[r²SCAN] RuTi (Pm-3m), cleavage on the (111) plane, cut between atomic planes 0.89 Å apart, with Ti outermost on one side and Ru on the other (remark: r2SCAN probably overstates the clean faces' magnetism): largest atomic magnetic moment (at a rigid opening of 2.6 Å) = 0.20 μB, largest atomic magnetic moment (at a rigid opening of 3.6 Å) = 0.18 μB, largest atomic magnetic moment (rigidly separated, far apart) = 0.24 μB
[r²SCAN] Ta2N (P-3m1), suspended 0.58 nm diameter [2-1-10]-oriented nanowire, modeled as a periodic Ta4N2 cell of 6 atoms (remark: magnetic here, unlike the bulk, perhaps spuriously): largest atomic magnetic moment = 0.57 μB, lowest atomic magnetic moment (negative if opposed to the largest) = 0.00 μB, net sum of the atomic magnetic moments (per 6-atom cell) = 1.24 μB
[PBEsol on rescaled r2SCAN geometries] Al2Sc (Fd-3m), self-supporting film (orientation (110), thickness 0.36 nm), 3-layer slab, Al-terminated on both sides: largest atomic magnetic moment = 0.12 μB, lowest atomic magnetic moment (negative if opposed to the largest) = 0.00 μB, net sum of the atomic magnetic moments (per 8-atom cell) = 0.24 μB
[r²SCAN] GaN (P63mc), (10-10) cleavage with H occupying interstitial sites on the fracture plane, wurtzite phase, H areal density 3.02 nm⁻², i.e. 1 per 2 in-plane primitive cells, no net charge, cleavage between atomic layers separated by 1.84 Å, mixed Ga/N termination on each side: largest atomic magnetic moment (at a rigid opening of 0.25 Å) = 0.15 μB, largest atomic magnetic moment (at a rigid opening of 0.45 Å) = 0.14 μB, largest atomic magnetic moment (at a rigid opening of 0.65 Å) = 0.12 μB, largest atomic magnetic moment (at a rigid opening of 0.9 Å) = 0.09 μB, largest atomic magnetic moment (at a rigid opening of 1.4 Å) = 0.13 μB, largest atomic magnetic moment (at a rigid opening of 2.2 Å) = 0.17 μB
[PBEsol on rescaled r2SCAN geometries] Nb3Al (Pm-3n), suspended 0.63 nm diameter [111]-oriented nanowire, modeled as a periodic Al4Nb12 cell of 16 atoms (remark: partly reconstructed from the ideal cut; functionals differ widely on its moments; its moments gain little, and may vanish with more k-points): largest atomic magnetic moment = 0.00 μB
[r²SCAN] Mo (Im-3m), cleavage along a (100) plane doped with P at Mo sites, phosphorus sheet concentration 2.52/nm², equivalent to 1 in every 4 primitive planar cells, neutral supercell, split at an interlayer distance of 1.58 Å (remark: r2SCAN probably overstates the clean faces' magnetism): largest atomic magnetic moment (at a rigid opening of 2.2 Å) = 0.62 μB, largest atomic magnetic moment (rigidly separated, far apart) = 0.71 μB
[r²SCAN] TaP (I41md), free-standing 1.83 nm thick (100) film, 11 atomic layers (remark: magnetic here, unlike the bulk, perhaps spuriously; functionals differ widely on its moments): largest atomic magnetic moment = 0.29 μB, lowest atomic magnetic moment (negative if opposed to the largest) = -0.05 μB, net sum of the atomic magnetic moments (per 44-atom cell) = 0.56 μB
[r²SCAN] Rh (Fm-3m), cleavage through a sheet of interstitial B in the (111) plane, 4.0 B per nm² or 1 per 4 primitive cells of the plane, neutral cell, cut between atomic planes 2.19 Å apart (remark: r2SCAN probably overstates the clean faces' magnetism): largest atomic magnetic moment (at a rigid opening of 1.4 Å) = 0.48 μB, largest atomic magnetic moment (at a rigid opening of 2.2 Å) = 0.55 μB, largest atomic magnetic moment (rigidly separated, far apart) = 0.56 μB